First-principles data

Within r2SCAN on HSE06 geometries, a Re(Si) center in 4H-silicon carbide (4H polytype, charge +1, spin 1, on the quasi-cubic site of Si, about C3v symmetry, nucleus: C with 4 Si at 1.87 to 1.89 Å, 4.38 Å from the atom with the most spin, mean of 6 alike) is found to have a Voronoi spin population of the atom of 0.005 electrons. Within PBEsol on HSE06 geometries, an Ag(Hf) center in monoclinic hafnium dioxide (charge +2, spin 1/2, about C1 symmetry, nucleus: Ag with 6 O at 1.95 to 2.10 Å, part of the defect, 2.84 Å from the atom with the most spin) is found to have a Voronoi spin population of the atom of -0.003 electrons. The Naᵢ-B(Si) complex in α-quartz silicon dioxide (charge +1, spin 1/2, about C1 symmetry, nucleus: Si with 4 O at 1.61 to 1.62 Å, 3.82 Å from the atom with the most spin) was studied in HSE06 (remark: not fully relaxed), where its Voronoi spin population of the atom equals 0.001 electrons and its atomic d spin population ρd (PAW sphere) equals 0.001 electrons. Ca on Al's site next to Sc on Al's site in wurtzite AlN in P63mc (charge 0, spin 1/2, about C1 symmetry, nucleus: Sc with 5 N at 2.01 to 2.88 Å, part of the defect, 4.0 Å from the atom with the most spin) was studied in PBEsol on HSE06 geometries, where its Voronoi spin population of the atom equals 0.003 electrons. Within r2SCAN on HSE06 geometries, an Os(C) center in diamond (carbon) (charge +1, spin 1/2, about D2d symmetry, nucleus: C with 4 C at 1.54 to 1.56 Å, 2.97 Å from the atom with the most spin, mean of 4 alike) (remark: another electronic state than HSE06's) is found to have a Voronoi spin population of the atom of -0.002 electrons. A Mo(Al) center in α-aluminium oxide (charge 0, spin 3/2, about C3 symmetry, nucleus: Mo with 6 O at 2.03 to 2.08 Å, part of the defect and with the most spin) was studied in DD-PBE0 on HSE06 geometries, where its Voronoi spin population of the atom equals 2.398 electrons. A Cl(Si) center in diamond cubic silicon (charge 0, spin 1/2, about C1 symmetry, nucleus: Si with 4 Si at 2.35 to 2.36 Å, 6.81 Å from the atom with the most spin) was studied in HSE06 (remark: may be spin-contaminated), where its Voronoi spin population of the atom equals -0.030 electrons, its net s-electron spin within the atom's projector augmented-wave sphere equals -0.004 electrons, its PAW-sphere p spin population of the atom equals -0.005 electrons and its atomic d spin population ρd (PAW sphere) equals -0.002 electrons. The Fᵢ-Nb(Zr) complex in monoclinic zirconium oxide in P2₁/c (charge +1, spin 1/2, about C1 symmetry, nucleus: Nb with 7 O at 1.91 to 2.33 Å, part of the defect, 3.91 Å from the atom with the most spin) was studied in PBEsol on HSE06 geometries (remark: a lower, rearranged state exists), where its Voronoi spin population of the atom equals 0.000 electrons. The Hᵢ-Va(In) complex in ZB indium(III) phosphide (charge -1, spin 1/2, about Cs symmetry, nucleus: In with 4 P at 2.55 to 2.57 Å, 2.56 Å from the atom with the most spin) was studied in HSE06, where its Voronoi spin population of the atom equals 0.001 electrons, its net s-electron spin within the atom's projector augmented-wave sphere equals -0.004 electrons, its PAW-sphere p spin population of the atom equals -0.007 electrons and its atomic d spin population ρd (PAW sphere) equals 0.009 electrons. The Sr(La)-F(O) complex in hexagonal lanthanum(III) oxide (charge +1, spin 1/2, on the O site with 6 La at a mean 2.73 Å, about C1 symmetry, nucleus: La with 7 O at 2.31 to 2.81 Å, 2.81 Å from the atom with the most spin) was studied in PBEsol on HSE06 geometries (remark: a lower, rearranged state exists), where its Voronoi spin population of the atom equals -0.002 electrons. Co on Ti's site in anatase TiO2 in I41/amd (charge +1, spin 1, about Cs symmetry, nucleus: Ti with 6 O at 1.94 to 2.00 Å, 3.01 Å from the atom with the most spin) was studied in PBEsol on HSE06 geometries (remark: a lower, rearranged state exists; another electronic state than HSE06's), where its Voronoi spin population of the atom equals 0.003 electrons. Within DD-PBE0 on HSE06 geometries, a Zn(Si) center in zinc-blende GeSi (an ordered alloy, charge -1, spin 1/2, about Cs symmetry, nucleus: Si with 4 Ge at 2.40 to 2.41 Å, 6.08 Å from the atom with the most spin) (remark: probably depends on the cell's size) is found to have a Voronoi spin population of the atom of 0.022 electrons. Within PBEsol on HSE06 geometries, the N(O)-B(Si) complex in tetragonal HfSiO₄ (hafnium orthosilicate) in I4₁/amd (charge -1, spin 1/2, about Cs symmetry, nucleus: Hf with 7 O at 2.12 to 2.30 Å and 1 N at 2.18 Å, 2.18 Å from the atom with the most spin) is found to have a Voronoi spin population of the atom of 0.006 electrons. The Li(Ga)-F(O) complex in beta-gallia in C2/m (charge +2, spin 3/2, on the Ga site with 4 O at a mean 1.84 Å and the O site with 4 Ga at a mean 2.01 Å, about Cs symmetry, nucleus: Ga with 6 O at 1.93 to 2.06 Å, 4.4 Å from the atom with the most spin, mean of 2 alike) was studied in HSE06 (remark: the ground state is unsure), where its Voronoi spin population of the atom equals -0.006 electrons, its net s-electron spin within the atom's projector augmented-wave sphere equals -0.003 electrons and its PAW-sphere p spin population of the atom equals -0.006 electrons. The N(O)-F(O) complex in bixbyite yttrium(III) oxide (charge -1, spin 1/2, about C1 symmetry, nucleus: O with 4 Y at 2.21 to 2.30 Å, 4.56 Å from the atom with the most spin) was studied in r2SCAN on HSE06 geometries (remark: this charge is never the stable one), where its Voronoi spin population of the atom equals 0.067 electrons. The Fᵢ-Va(Ge) complex in diamond-cubic germanium (at the measured lattice, charge -1, spin 1, about Cs symmetry, nucleus: F with 1 Ge at 1.81 Å, part of the defect, 2.73 Å from the atom with the most spin) was studied in HSE06 (remark: the ground state is unsure; probably depends on the cell's size), where its Voronoi spin population of the atom equals 0.055 electrons, its net s-electron spin within the atom's projector augmented-wave sphere equals 0.001 electrons and its PAW-sphere p spin population of the atom equals 0.021 electrons. Within r2SCAN on HSE06 geometries, the Te(As)-As(Ga) complex in zinc-blende gallium(III) arsenide in F4̄3m (charge 0, spin 1/2, about C3v symmetry, nucleus: Ga with 4 As at 2.45 to 2.46 Å, 3.18 Å from the atom with the most spin, mean of 3 alike) is found to have a Voronoi spin population of the atom of 0.009 electrons. The W(Hf)-La(Hf) complex in HfZrO₄ (HZO) in Pc (polar orthorhombic phase, Hf and Zr in alternate (001) planes, charge -2, spin 3/2, about C1 symmetry, nucleus: W with 6 O at 2.07 to 2.19 Å, part of the defect and with the most spin) was studied in DD-PBE0 on HSE06 geometries, where its Voronoi spin population of the atom equals 2.166 electrons. The Si(Ga)-O(P) complex in zinc-blende gallium(III) phosphide in F4̄3m (charge +1, spin 1/2, about Cs symmetry, nucleus: Si with 1 O at 1.64 Å and 3 P at 2.27 to 2.34 Å, part of the defect, 3.9 Å from the atom with the most spin) was studied in r2SCAN on HSE06 geometries (remark: this charge is never the stable one), where its Voronoi spin population of the atom equals 0.021 electrons.